DFT results

compound & space group & functional & layer spacing in the crystal [Å] & shortest contact between layers [Å] \\
\hline
Y(SH)$_2$Cl & P2$_1$/m, no. 11 & r2SCAN+rVV10 & 7.16 & 2.69 \\